PET-OMat-S (machine-learned potential) run on GaFe2Mn4Ge in Pmmm, #47 (remark: doubtful: it relaxed to a cell whose proportions differ from the given one's by over 8%) finished: formation energy = -0.10 eV per atom
OFR2 run on Ti2GeN in P6_3/mmc, #194 finished: formation energy = -1.33 eV per atom
r²SCAN+rVV10 run on Pb4Zn2I11Br in Pm, #6 finished: formation energy = -0.94 eV per atom
DFT (PBEsol) run on AuAgPt3 in P1, #1 finished: formation energy = 0.00 eV per atom
rSCAN run on Mn2HfPb3O9 in P-3m1, #164 (remark: doubtful: it includes the strain energy of another functional's geometry) finished: formation energy = -2.12 eV per atom
WC run on CrCoY2O6 in R-3, #148 (remark: doubtful: it includes the strain energy of another functional's geometry) finished: formation energy = -2.71 eV per atom
optB88-vdW run on Sc2Y2Ge2N in I4/mmm, #139 (remark: doubtful: it includes the strain energy of another functional's geometry) finished: formation energy = -1.38 eV per atom
DFT (PBEsol) run on RhBaO6I in P312, #149 (remark: doubtful: two programs disagree under PBEsol) finished: formation energy = -1.16 eV per atom
HSE06 hybrid DFT run on In4NP2Sb in P3m1, #156 (remark: doubtful: it includes the strain energy of another functional's geometry) finished: formation energy = 0.01 eV per atom
r2SCAN meta-GGA run on CuSr2F8 in C2/m, #12 finished: formation energy = -2.89 eV per atom
r2SCAN meta-GGA run on Au2Pd3Ti in Cmmm, #65 finished: formation energy = -0.46 eV per atom
r2SCAN meta-GGA run on Ga5Mn2Ti in I4/mmm, #139 finished: formation energy = -0.32 eV per atom
r2SCAN meta-GGA run on RuLiO3 in R-3c, #167 finished: formation energy = -1.45 eV per atom
HSE06 hybrid DFT run on Pt8CuAg in P4/m (remark: doubtful: it includes the strain energy of another functional's geometry) finished: formation energy = -0.05 eV per atom
r²SCAN+D3(BJ) run on Ta2Ti2SSe7 in P3m1, #156 finished: formation energy = -1.15 eV per atom
PET-OMat-S (machine-learned potential) run on GaFe in Pm-3m, #221 finished: formation energy = -0.04 eV per atom
HSE06 hybrid DFT run on Ag2Sb2MnS6 in C2/m, #12 finished: formation energy = -0.31 eV per atom
HSE06 hybrid DFT run on Ru2La3Ge3 in C2/m, #12 (remark: doubtful: it includes the strain energy of another functional's geometry) finished: formation energy = -0.71 eV per atom
vdW-DF-cx run on Zn3Ir2Y in P6/mmm, #191 finished: formation energy = -0.44 eV per atom
PET-OMat-S (machine-learned potential) run on NiCoMn5 in R3m, #160 finished: formation energy = 0.02 eV per atom
rev-vdW-DF2 run on PtSnTiS6 in P-31c, #163 finished: formation energy = -0.75 eV per atom
PET-MAD-S 1.6 (machine-learned potential) run on Au4NbZn3 in P4/mmm, #123 finished: formation energy = -0.20 eV per atom
DFT-LDA run on BiIn2IrO8 in Cmmm, #65 (remark: doubtful: it includes the strain energy of another functional's geometry) finished: formation energy = -1.40 eV per atom
vdW-DF-cx run on Pb2PdO3 in Immm (remark: doubtful: it includes the strain energy of another functional's geometry) finished: formation energy = -0.93 eV per atom